DFT results

Crystal	Space group	Case	Functional	Remark	Result
otherwise clean GaN(11-20)	-	reaction N2H4(g) + C2H5* → N2H3* + C2H6(g) (exchange with a surface group; the molecule's H atom bonds to the surface group's C atom, and the rest of the molecule stays on the surface) at a surface Ga atom, a neighbouring N bears H, 1.14 nm² cell	r2SCAN+rVV10	not checked against measurements	E_a from the adsorbed state 1.67 eV; ΔE‡ measured from the infinitely separated reactants -0.46 eV; barrier for the back reaction of the adsorbed products 0.55 eV
zinc-blende SiGe	F-43m	Ag on Si's site, an ordered alloy, charge -1, spin 1, about C3v symmetry, nucleus: Ge with 3 Si at 2.36 to 2.37 Å and 1 Ag at 2.44 Å, 2.44 Å from the atom with the most spin	PBEsol on HSE06 geometries	the ground state is unsure; rough, as it's sensitive to the k-mesh; the isotropic part lacks core polarization	a_iso(⁷³Ge) 3.94 MHz; b(⁷³Ge) (hyperfine tensor with A∥ = a + 2b) 0.16 MHz
C-for-Si substitution in the near-interface region of SiO2 on polar-oriented 4H-SiC	-	5.2 Å into the amorphous SiO2 from interface 2, the C face, (000-1), of 4H-SiC against SiO2, at a site bonded to 4 O	r²SCAN	one site in one model; a metastable level in HSE06; not converged with the cell's size; the same calculation in HSE06 missed its lab check	thermodynamic transition level ε(-1/-2) relative to the 4H-SiC valence band maximum 1.99 eV
amorphous gallium zinc oxide with an atomic Ga:Zn ratio of 1:5	-	O atom (bonded to 4 Zn at 1.93 to 2.00 Å), defect-free, quenched sample 5	LAK on r2SCAN geometries	such values missed their lab check; a learned potential made the glass	electric quadrupole coupling constant C_Q of the O-17 nucleus -1.74 MHz
the aqueous cleavage of the Si-O bond of Si(OSiH3)(OH)F-OSiH3 (a cluster model of SiO2) by two HF	-	3 further explicit waters, etchant at 1 mol/L, its parts already together, associative path	ωB97M-V/SMD//B3LYP-D4	this method missed its lab check	electronic energy of the exit-channel complex relative to the separated-reactant asymptote -72.1 kJ/mol
wurtzite AlN	P63mc	Re on Al's site, charge -1, spin 5/2, about C3v symmetry, nucleus: Al with 4 N at 1.88 to 1.90 Å, 5.3 Å from the atom with the most spin, mean of 6 alike	HSE	-	e²qQ/h of ²⁷Al 2.06 MHz; η_Q 0.35; net unpaired spin inside the atomic Voronoi polyhedron 0.003 electrons; s-orbital spin population in the atom's PAW sphere 0.001 electrons; local p-channel spin population (PAW-sphere projection) 0.001 electrons
amorphous indium gallium oxide with an atomic In:Ga ratio of 2:1	-	O atom (of a hydroxyl; neighbours In at 2.20 Å (which has 6 O), In at 2.20 Å (7 O), In at 2.48 Å (6 O); H at 0.989 Å; 0.99 Å from the defect) at interstitial H (charge +1; as a hydroxyl; nearest metals In at 2.5 Å, In at 2.6 Å, Ga at 2.6 Å, In at 3.0 Å and In at 3.3 Å)	LAK with a full core hole on r2SCAN geometries	such values missed their lab check; a learned potential made the glass	oxygen K-edge absorption threshold shift ΔE relative to the same atom in the absence of the defect 2.05 eV; O K-edge XAS spectral centroid relative to that of the same atom in the absence of the defect 0.78 eV
Si2H6 on Si-terminated NbSi2(10-12) with 6.5 Br atoms per nm² preadsorbed	-	1.53 nm² cell	r2SCAN+rVV10//rev-vdW-DF2	the same calculation in rev-vdW-DF2 missed its lab check on clean surfaces; the surface itself rearranges; an adsorbed state may be short-lived	ΔE_ads (negative for stable adsorption) -0.34 eV
Ge on Hf's site near the interface of monoclinic HfO2(001) on amorphous SiO2	-	0.5 Å into the monoclinic HfO2 from interface 2, at a site bonded to 7 O	TASK	one site in one model; one charge is only metastable; includes a wider rearrangement of the stack; the same calculation in HSE06 missed its lab check	E(+1/0) − E_v, m-HfO2 -0.04 eV
bare β-Si3N4(0001)	-	O atom (in C5MoO5; bonded to C, and to Si of the surface; O-C 1.27 Å, O-surface Si 1.84 Å) of reacted Mo(CO)6 (split into C5MoO5 (on N and Si) and CO (on N and Si)), coverage 0.67 per nm²	HSE06 ΔSCF on r2SCAN+rVV10 geometries	its lab check passed, but had no case like this; the surface is metastable, as it has a lower form; other products may be lower	binding energy E_b of the oxygen 1s level with respect to the vacuum level of the surface without adsorbates (calibrated to one measured line) 538.33 eV
elementary step BH2OC(CF3)(CHC(CF3)(O))* → BH2* + hfac* over Rh(211)	-	hfac: hexafluoroacetylacetonate	harmonic transition-state theory on RPBE//rev-vdW-DF2	a lower, chelated state may have been missed	log10(k_f/s⁻¹) at 200 °C 3.0; log10(k_f/s⁻¹) at 300 °C 4.8; log10(k_f/s⁻¹) at 400 °C 6.0
tetragonal Al2Cu	I4/mcm	Y incorporated on the Al sublattice (YAl)	r²SCAN	not checked against measurements	heat of solution of yttrium (references: bulk Y and bulk Al) -0.63 eV